Simulation summary

AlAs, Ti_Al, in its lowest form at each charge by HSE06 (remark: not checked against measurements) → trap level Et − Ev (+/0) 0.65 eV, ∂(ε(+1/0) − E_VBM)/∂P 16 meV/GPa, rate of change with pressure of EC − ET for the (+1/0) level -38 meV/GPa
α-Al2O3 [R-3c], C on O's site, net spin 1 μB at charge -1 and 0 μB at charge -2, in a metastable form at charge -2 by HISS (remark: this method missed its lab check) → trap level Et − Ev (−/2−) 6.35 eV, trap depth Ec − Et (−/2−) 3.10 eV
GaP, Sr_Ga by DD-RSH-CAM (remark: this method missed its lab check) → acceptor ionization energy (0/−) 0.81 eV, trap depth Ec − Et (0/−) 1.50 eV
ordered Hf0.5Zr0.5O2 [Pc], V_O–Ga_Hf, on the O site with 2 Hf + 1 Zr neighbours at a mean 2.11 Å, net spin 0 μB at charge +1 and 1 μB at charge 0, in a metastable form at charge +1 by HISS (remark: one charge is never the lowest (negative U); this method missed its lab check) → trap level Et − Ev (+/0) 4.81 eV, donor ionization energy (+/0) 1.69 eV
cubic TiSrO3 [Pm-3m], Br_O by DD-RSH-CAM + a hydrogenic model with r2SCAN's band mass (remark: this method missed its lab check) → trap level Et − Ev (+/0) 4.27 eV, donor ionization energy (+/0) 0.00 eV
cubic BN, B_i, net spin 0 μB at charge +1 and 1 μB at charge 0, in a metastable form at charge +1 by HISS (remark: this method missed its lab check) → trap level Et − Ev (+/0) 3.25 eV, donor ionization energy (+/0) 3.40 eV
interstitial O in amorphous In-Ga-Zn oxide (In:Ga:Zn = 1:2:1), at a site where it rests at charge 0 as a peroxide ion, with O bonded to In at 2.11 Å, Zn at 2.11 Å, and O bonded to Ga at 1.85 Å, In at 2.32 Å by HISS (remark: a learned potential made the glass; not checked against measurements, and a related check on crystals missed; a single hole may be bound too weakly; one site in one model) → trap level Et − Ev (−/2−) 1.82 eV
anatase TiO2 [I4_1/amd], Sc_Ti, net spin 1 μB at charge 0 and 0 μB at charge -1 by r2SCAN (remark: the same atoms are lower as another defect; the host itself traps this carrier about as well; this method missed its lab check) → acceptor ionization energy (0/−) 0.09 eV, trap depth Ec − Et (0/−) 2.43 eV
rutile MgF2 [P42/mnm], Se on F's site by DD-RSH-CAM (remark: a charge may not be stable; the carriers may be the host's own; the host's gap may be too wide; this method missed its lab check) → trap level Et − Ev (4+/3+) 4.05 eV, trap depth Ec − Et (4+/3+) 10.17 eV
4H-SiC [P6_3mc], N_C–Cl_C, in its lowest form at each charge by r2SCAN (remark: not checked against measurements) → trap level Et − Ev (2+/+) 1.74 eV, ∂(ε(+2/+1) − E_VBM)/∂P 4 meV/GPa, rate of change with pressure of EC − ET for the (+2/+1) level -2 meV/GPa
stibnite Sb2S3, Pd_i by r2SCAN+rVV10 with HSE06 band edges (remark: a lower state may be missing; less sure for a partly filled d or f shell) → trap level Et − Ev (4+/2+) 0.38 eV, trap depth Ec − Et (4+/2+) 1.44 eV, trap level Et − Ev (2+/0) 0.68 eV, trap depth Ec − Et (2+/0) 1.14 eV, trap level Et − Ev (0/2−) 1.21 eV, trap depth Ec − Et (0/2−) 0.62 eV
inverse spinel Zn$_{2}$SnO$_{4}$ [P4$_{1}$22, No. 91], Re dopant on a Sn site by G0W0@r2SCAN + r2SCAN relaxation energies (remark: spin-orbit coupling matters here, and is left out; less sure for a partly filled d or f shell; the host's gap may be too narrow; not converged with the cell's size; not checked against measurements) → trap level Et − Ev (3+/2+) 1.20 eV